DFT results

- NbAl3 (niobium trialuminide) [I4/mmm]: r2SCAN bulk modulus (uniform strain with no internal relaxation) 137 GPa